Compound & Space group & Case & Functional & Remark & Work function [eV] & experimental value \\
\hline
nickel monosilicide & Pmmn, No. 59 & (001) face, 18.7 Å film & LDA & - & 4.8 & NiSi (Pnma): work function 4.7 eV \\
manganese diselenide & Pa-3, No. 205 & (001) face, 8.7 Å film & PBEsol & not the ground state & 4.8 & - \\
Sb2Se3 & - & neutral Sb vacancy (3-fold site) in a sheet, 30-atom cell & PBE & doubtful & 5.3 & - \\
ZrTiTe4 (zirconium titanium telluride) & P2/m, No. 10 & atomically thin sheet, 1 layer & LDA & - & 5.1 & - \\